compound, case, theory, remark, result
ionizing collision of an electron with a free HNO molecule producing NH + O⁺ + 2e, -, B2GP-PLYP-D3(BJ)//ωB97X-D3(BJ), not checked against measurements, thermochemical onset at 0 K 18.51 eV
α-cristobalite SiO2 (101) with silanol number α_OH = 4.9 nm⁻² (single silanols), "O atom (in a molecule with no bond to the surface; bonded to C and Si; one of 2 alike) of intact adsorbed (3-aminopropyl)triethoxysilane, coverage 0.61 per nm²", r2SCAN ΔSCF on r2SCAN+rVV10 geometries, not checked against measurements, core-level O 1s binding-energy shift (relative to O bonded to C and Si in gaseous APTES) 0.10 eV; initial-state part of the O 1s shift (relative to O bonded to C and Si in gaseous APTES) 0.71 eV; final-state (screening) part of the O 1s shift (relative to O bonded to C and Si in gaseous APTES) -0.61 eV
a-In–Ga–Zn–O with cation ratio In:Ga:Zn = 1:3:6, metal with a share of the trapped electrons at interstitial H (charge -1; with two electrons trapped on metals), r2SCAN ΔSCF, not checked against measurements; a learned potential made the glass; some sites may ionize in a larger cell; some sites include a lasting rearrangement of the glass; most sites are probably less stable than at charge +1, site-to-site variation (1σ) in the In 3d core-level shift across the 11 sites where the atom in question is In 0.28 eV; site-to-site variation (1σ) in the Zn 2p core-level shift across the 10 sites where the atom in question is Zn 0.46 eV
formation of GeHF(OH)2 and SiH4 from HF and GeH(OH)2(SiH3) in aqueous solution, "undissociated molecules at 1 mol/L in pure water, no explicit solvent", DLPNO-CCSD(T)/CBS//B3LYP-D4 plus ωB97M-V/SMD solvation, checked against only a few measurements; the continuum hydrates HF too weakly, Gibbs free energy change for the reaction at 25 °C -62.6 kJ/mol